RPBE predicts that Ca2HfMnBi4 intermetallic [P-4m2] has an atomic volume of 29.7 Å3/atom.